Computed values

We ran LAK on r2SCAN geometries on a Zn atom (with a share of the trapped electrons; neighbours O at 1.91, 2.00 and 2.36 Å; nearest metal Zn at 2.50 Å; 1.67 Å from the defect) at an O vacancy holding one H (charge -1; as H on metal; the missing O was bonded to 1 In, 1 Ga and 2 Zn; nearest metals Zn at 1.7 Å, Zn at 1.8 Å, Ga at 1.8 Å, In at 2.6 Å and Zn at 3.3 Å) in a-InGaZnO4 cooled at a rate of 270 × 10¹² K/s (remark: such values missed their lab check; a learned potential made the glass; it may ionize in a larger cell; metals trap two of the electrons, and in HSE06 such forms are almost never as stable as charge +1) and found that its quadrupole coupling C_Q of ⁶⁷Zn is 33.3 MHz and its field-gradient asymmetry η is 0.77.
We ran transition-state theory on HSE06-D3(BJ)//r2SCAN+rVV10 on the reaction Ru(tmm)(CO)3 → Ru(tmm)(CO)2* + CO (Ru(tmm)(CO)3 = tricarbonyl(trimethylenemethane)ruthenium) at a full inhibitor layer of 3-hexyne (bound by hexyne + H* → C6H11*; 2.7 per nm²) on a-MoO3 surface (4.1 OH nm⁻²) representing the native oxide of molybdenum (1.46 nm² cell, gas at 10 Pa) (remark: not checked against measurements; an unconfirmed saddle; one patch of a glass that a learned potential made; with estimated vibrations) and found that its log10 of the net rate per site in s⁻¹, ignoring competing reactions (150 °C) is -19.4, its log10 of the net rate per site in s⁻¹, ignoring competing reactions (250 °C) is -15.7 and its log10 of the net rate per site in s⁻¹, ignoring competing reactions (350 °C) is -13.2.
We ran PBEsol on Ru on Ni's site in NiSi (Pnma) (remark: not checked against measurements) and found that its formation energy relative to that of Ru's most stable site (extreme Ni-rich limit, where a native defect costs no energy) is 0.00 eV, its formation energy relative to that of Ru's most stable site (extreme Si-rich limit, where a native defect costs no energy) is 0.00 eV and its formation energy relative to that of Ru's most stable site (chemical potentials midway between their two extremes) is 0.00 eV.
We ran PBE0-D3(BJ) on r2SCAN+rVV10 geometries on the reaction Si-O + HBr → Si-Br + H-O of one molecule with one Si-O bond in amorphous Si2N2O (mean over 3 typical bonds) (remark: the same calculation in r2SCAN+rVV10 missed its lab check on reaction energies; a learned potential made the glass; many such bonds gave no path; at some sites the attacked bond doesn't fully break) and found that its reaction energy (from the free gas and the empty glass, negative if favourable) is 1.69 eV.
When the gas-phase reaction HCOOH → H2O + CO is calculated with PBE0-D3(BJ) (remark: the same calculation in ωB97M-V missed its lab check on main-group barriers), the activation enthalpy at 298 K (one step) is 286.3 kJ/mol and the activation entropy at 298 K and 1 bar (one step) is 18 J/(mol K).
We ran r2SCAN+rVV10 on (cyclopentadienyl)tris(dimethylamido)hafnium adsorbed on a full inhibitor layer of butylamine (bound by BuNH2 → C4H11N*; 1.7 per nm²) on amorphous Si3N4 with 4.3 NH2 and 4.3 NH per nm² (1.16 nm² cell) (remark: not checked against measurements; one patch of a glass that a learned potential made; the slab has a lower form) and found that its molecular adsorption energy (negative if bound) is -1.06 eV.
When tricarbonyl(trimethylenemethane)ruthenium adsorbed on a full inhibitor layer of aniline (bound by aniline + OH* → C6H6N* + H2O; 4.2 per nm²), less one molecule per cell, on amorphous HfO2 with 6.7 OH per nm² (1.19 nm² cell) is calculated with transition-state theory on ωB97M-V//r2SCAN+rVV10 (remark: not checked against measurements; one patch of a glass that a learned potential made; with estimated vibrations), the log10 of the rate constant of molecular desorption in s⁻¹ (150 °C) is 10.7, the log10 of the rate constant of molecular desorption in s⁻¹ (250 °C) is 12.0 and the log10 of the rate constant of molecular desorption in s⁻¹ (350 °C) is 12.9.
When an O atom (bonded to 3 In; 3.74 Å from the defect) at interstitial H (charge -1; as a hydroxyl; nearest metals Ga at 2.3 Å, In at 2.6 Å, Ga at 2.7 Å, In at 3.0 Å and Ga at 3.5 Å) in indium gallium oxide (amorphous, 2 In per 1 Ga) is calculated with r2SCAN (remark: such values missed their lab check; a learned potential made the glass; it may ionize in a larger cell; metals trap two of the electrons, and in HSE06 such forms are almost never as stable as charge +1; includes a lasting rearrangement of the glass; the sign means little, as η is near 1), the quadrupole coupling C_Q of ¹⁷O is -5.13 MHz and the field-gradient asymmetry η is 0.95.